Simulation summary

Compound; Symmetry; System; Theory; Remark; Result
Ca3Ag4Al7; P-1; O_i^0 defect, 28-atom cell, from the pure elements; HSE06; doubtful: it includes the strain energy of another functional's geometry; formation energy E_f -3.59 eV
gadolinium scandate (GdScO3); P21/m; -; r2SCAN; -; ΔHf -3.72 eV per atom